Computed values

With HSE06 ΔSCF on r2SCAN geometries, we obtain for a Ga-on-P antisite in zinc blende gallium(III) phosphide (charge -2, atom: P with 4 Ga at 2.33 to 2.39 Å, 3.9 Å from the defect) (remark: such values missed their lab check, which had only other elements; one k-point can split like atoms by about 0.3 eV) a ΔEB(P 2p) relative to the perfect crystal of -0.68 eV.

Calculations on bare TiO2-terminated tetragonal SrTiO3(001) after adsorption of 14.9 HCl per nm² (1.21 nm² slab cell) with r2SCAN+rVV10 (remark: a rebuilt layer, which a real surface needn't reach) yield a change in the vacuum level from the unmodified surface, with potentials aligned deep in the slab of 2.45 eV.

With harmonic transition-state theory on optB88-vdW//rev-vdW-DF2, we obtain for the dissociation of adsorbed MoO2Br2 into adsorbed MoOBr2 and O on NH-precovered Mo(110) (10.7 NH per nm²) (slab cell with a surface area of 1.12 nm²) (remark: the same calculation in rev-vdW-DF2 missed its lab check on clean surfaces' barriers; the layer rearranges into a higher form than its reference, and a lower one may exist; the barrier may be far too high, as the path may not begin at the reactant's lowest pose; may be too fast, as any rise to the separated fragments isn't counted) a base-10 logarithm of the forward reaction rate constant in s⁻¹ at 200 °C of -0.5, a base-10 logarithm of the forward reaction rate constant in s⁻¹ at 300 °C of 1.8 and a base-10 logarithm of the forward reaction rate constant in s⁻¹ at 400 °C of 3.4.

Calculations on the complex formed by a substitutional Al impurity and a substitutional S impurity in cubic diamond (carbon) (minimum-energy configuration at every charge state) with DD-r2SCAN yield a minimum eigenvalue of the elastic dipole tensor P(q = -1), electron chemical potential at the VBM (positive for a defect that expands the host) of 32.3 eV, a middle principal elastic dipole moment at charge -1, Fermi level at VBM (sign convention: positive expands the crystal) of 37.4 eV and a maximum eigenvalue of the elastic dipole tensor Pij for q = -1 and EF = E_VBM (positive = expansive) of 97.3 eV.

With r2SCAN+rVV10//rev-vdW-DF2, we obtain for the elementary step *CH3CH(CH3)OH → *CH3C(CH3)OH + *H on Ru(0001) in the presence of 1.9 adsorbed MeCp per nm² (slab cell with a surface area of 1.59 nm²) (remark: the same calculation in rev-vdW-DF2 missed its lab check on clean surfaces' barriers; the clean surface's cell may differ in width) a change in transition-state energy from the clean surface, with both energies relative to the gas of 0.29 eV.

Calculations on the reaction W(CO)6(g) + 18 HCHO(g) → W(s) + 6 C2H6(g) + 12 CO2(g) with r2SCAN+rVV10//rev-vdW-DF2 (remark: this method missed its lab check, putting depositions too far uphill) yield a ΔEel for the reaction of -27.61 eV, a Gibbs free energy change at 200 °C for gaseous reactants and products each at 1 bar of -23.88 eV, a Gibbs free energy change at 300 °C for gaseous reactants and products each at 1 bar of -23.37 eV and a Gibbs free energy change at 400 °C for gaseous reactants and products each at 1 bar of -22.85 eV.

With ωB97M-V//r2SCAN+rVV10, we obtain for the reaction Ga* + 3 F* + 3 Hacnac(g) → Ga vacancy + Ga(acnac)3(g) + 3 HF(g) (acnac = 4-iminopent-2-en-2-olate) at a top Ga atom (originally bonded to 5 F) on GaF3(01-12) slab at its fivefold-coordinated site (2.01 nm² slab cell) (remark: r2SCAN+rVV10 missed its lab check on which materials etch) an overall reaction energy, normalized per atom removed of 3.69 eV.

With r2SCAN meta-GGA, we obtain for interstitial Pd in Al3GaP4 (P-43m, cubic) (chemically ordered alloy) a Bader charge of the Pd atom in charge state +1 of -0.30 e and a Bader charge of the Pd atom in charge state 0 of -0.52 e.

With r2SCAN with a full core hole, we obtain for an O atom (neighbours In at 2.06 Å (which has 4 O), In at 2.07 Å (4 O), In at 2.17 Å (6 O); 2.48 Å from the defect) at an O vacancy (charge +2; the missing O was bonded to 3 In; nearest metals In at 2.1 Å, In at 2.2 Å, In at 2.4 Å, Ga at 3.2 Å and In at 3.3 Å) in amorphous-phase InGaZnO4 (broadened by 1 eV, energy scale aligned to the experimental peak of ZnO) (remark: not checked against measurements; a learned potential made the glass) a peak absorption cross section at the oxygen K edge (1st peak out of 2) of 1.13 Mb and a cross section at the 2nd of 2 maxima in the O K-edge NEXAFS of 0.69 Mb.

Calculations on the complex formed by a F substitutional on N and an In substitutional on Ga in wurtzite gallium(III) nitride (charge +1, spin 1/2, about Cs symmetry, nucleus: N with 3 Ga at 1.92 Å and 1 In at 2.12 Å, 2.12 Å from the atom with the most spin) with DD-PBE0 on HSE06 geometries (remark: this charge is never the stable one) yield an isotropic part of the nitrogen-14 hyperfine tensor of 26.0 MHz, a ¹⁴N dipolar HFCC A_dip (A∥ = A_iso + 2A_dip) of 4.01 MHz, a ¹⁴N quadrupole coupling constant e²qQ/h of -0.28 MHz and a local spin population from Voronoi analysis of 0.082 electrons.

Calculations on an O atom (bonded to 1 In and 2 Zn; to 2 In and 2 Zn without the defect; 3.66 Å from the defect) at an O vacancy (charge +2; the missing O was bonded to 2 In and 2 Zn; nearest metals Zn at 2.3 Å, In at 2.3 Å, In at 2.4 Å, Zn at 2.9 Å and Zn at 3.2 Å) in amorphous phase of In-Ga-Zn-O with 1:1:2 cation stoichiometry with r2SCAN meta-GGA (remark: such values missed their lab check; a learned potential made the glass; includes a lasting rearrangement of the glass) yield a ¹⁷O quadrupole coupling C_Q (eQV_zz/h) of -2.87 MHz and an EFG asymmetry parameter η of 0.79.

With DFT (PBEsol), we obtain for Hf0.5Zr0.5O2:(Ba,Nb) in the polar Pca2₁ phase, on 6.25% and 12.5% of cation sites respectively (zero stress, single Hf13Zr13Nb4Ba2O64 SQS, homogeneous polarization switching via Pbcm, O ions crossing the cation planes) (remark: the same calculation in r2SCAN+rVV10 missed its lab check; real films switch at far lower fields) an Ec (intrinsic, max. path slope, forward) of 13.0 MV/cm and an intrinsic coercive field from max. dE/dP along the path, backward switching of 14.5 MV/cm.